[EAM (force field)] ferrite (Fe), (001) surface plane, 17.0 Å film: surface energy = 2.46 J/m² [measured: Fe (Im-3m): mean surface energy = 1.95 J/m²]
[r2SCAN meta-GGA] zincblende ScN, neutral vacancy on the Sc sublattice (VSc), 32-atom cell, N-rich: formation energy = 6.14 eV